DFT results

rhombohedral AuRu$_3$Y$_2$ (space group No. 166)
functional: DFT-r2SCAN
density of states within about 0.2 eV of the Fermi energy: 1.049 states/eV per atom

tetragonal Ir$_3$NbV$_2$ (space group No. 123)
functional: DFT-r2SCAN
density of states within about 0.2 eV of the Fermi energy: 0.989 states/eV per atom
G$_{VRH}$: 121.1 GPa
VRH-averaged elastic modulus E: 318.6 GPa
elastic stiffness c11: 485.8 GPa
elastic stiffness c12: 159.5 GPa
elastic stiffness c13: 213.3 GPa

YLuSb (space group P4/nmm)
functional: WC
density of states within about 0.2 eV of the Fermi energy: 0.758 states/eV per atom

cubic SnCoMnZr (space group No. 216)
functional: DFT (LDA)
density of states within about 0.2 eV of the Fermi energy: 0.308 states/eV per atom
mean Fermi speed: 1.581 10⁵ m/s

tetragonal GaPd$_4$Pt$_4$ (space group No. 139)
functional: AM05
density of states within about 0.2 eV of the Fermi energy: 1.034 states/eV per atom

Ru7Co (space group Fm-3m), -0.8% biaxial strain in the (001) plane
functional: DFT-PBEsol
density of states within about 0.2 eV of the Fermi energy: 1.038 states/eV per atom
E(ε) − E(0): 2.916 meV atom⁻¹
mean in-plane stress σ$_∥$ (positive = tensile): -4.587 GPa

cubic Zn$_4$NbTi (space group No. 216), -4.5% (001) biaxial strain
functional: DFT-PBEsol
density of states within about 0.2 eV of the Fermi energy: 0.971 states/eV per atom
E(ε) − E(0): 56.49 meV atom⁻¹
mean in-plane stress σ$_∥$ (positive = tensile): -14.68 GPa

tetragonal Cu$_2$CeSi$_2$ (space group No. 139), under 12 GPa pressure
functional: DFT-PBEsol
density of states within about 0.2 eV of the Fermi energy: 0.943 states/eV per atom

hexagonal PtCo$_4$Fe (space group No. 191)
functional: r2SCAN-L
density of states within about 0.2 eV of the Fermi energy: 0.814 states/eV per atom
spin polarisation of the electronic states near the Fermi level: -68.05 %
largest atomic spin magnetic moment: 2.787 Bohr magnetons

rhombohedral niobium(IV) sulfide (space group No. 166)
functional: r2SCAN+D3(BJ)
density of states within about 0.2 eV of the Fermi energy: 0.616 states/eV per atom
mean Fermi speed: 4.373 10⁵ m/s
G$_{VRH}$: 23.54 GPa
VRH-averaged elastic modulus E: 60.63 GPa
elastic stiffness c11: 157.3 GPa
elastic stiffness c12: 41.05 GPa

α′-FeCo
functional: DFT (LDA)
density of states within about 0.2 eV of the Fermi energy: 0.998 states/eV per atom
mean Fermi speed: 3.082 10⁵ m/s
spin polarisation of the electronic states near the Fermi level: -67.49 %
largest atomic spin magnetic moment: 2.615 Bohr magnetons
experiment: ordered moment 3 μB (CuZn type, for Fe, ordered state)

Ta4Mo3 (space group C2/m)
functional: TM
density of states within about 0.2 eV of the Fermi energy: 0.725 states/eV per atom

rhombohedral NbLa$_2$SrO$_6$ (space group No. 148)
functional: LAK
density of states within about 0.2 eV of the Fermi energy: 0.487 states/eV per atom

rhombohedral BiBaF$_6$ (space group No. 166), under 8 GPa pressure
functional: SCAN
density of states within about 0.2 eV of the Fermi energy: 0.386 states/eV per atom

cubic Mn$_4$WTi (space group No. 216)
functional: DFT-r2SCAN
density of states within about 0.2 eV of the Fermi energy: 1.419 states/eV per atom

rhombohedral CuSrF$_6$ (space group No. 166)
functional: MS-PBEl
density of states within about 0.2 eV of the Fermi energy: 0.299 states/eV per atom
spin polarisation of the electronic states near the Fermi level: 99.96 %
largest atomic spin magnetic moment: 0.626 Bohr magnetons

hexagonal In$_3$BN$_4$ (space group No. 187)
functional: DFT-r2SCAN
density of states within about 0.2 eV of the Fermi energy: 0.188 states/eV per atom

tetragonal AlZnMg$_6$ (space group No. 123)
functional: DFT-r2SCAN
density of states within about 0.2 eV of the Fermi energy: 0.364 states/eV per atom

MoCl3 (space group Pm-3m), at 1 GPa
functional: MS-PBEl
density of states within about 0.2 eV of the Fermi energy: 1.150 states/eV per atom
mean Fermi speed: 3.574 10⁵ m/s

tetragonal PtCo$_2$V$_3$ (space group No. 123)
functional: AM05
density of states within about 0.2 eV of the Fermi energy: 1.093 states/eV per atom

monoclinic Zn$_2$SnPbTe$_4$ (space group No. 12)
functional: DFT-r2SCAN
density of states within about 0.2 eV of the Fermi energy: 0.210 states/eV per atom

orthorhombic Ni$_5$Zn (space group No. 65)
functional: DFT-PBEsol
density of states within about 0.2 eV of the Fermi energy: 1.251 states/eV per atom
spin polarisation of the electronic states near the Fermi level: -58.59 %
largest atomic spin magnetic moment: 0.436 Bohr magnetons

GeC (space group P-4m2), on the lattice of SiC
functional: DFT-PBEsol
density of states within about 0.2 eV of the Fermi energy: 0.299 states/eV per atom

orthorhombic Sn$_5$C$_4$O (space group No. 71), -3% (001) biaxial strain
functional: DFT-HSE06
density of states within about 0.2 eV of the Fermi energy: 0.115 states/eV per atom
E(ε) − E(0): 26.92 meV atom⁻¹
mean in-plane stress σ$_∥$ (positive = tensile): -10.81 GPa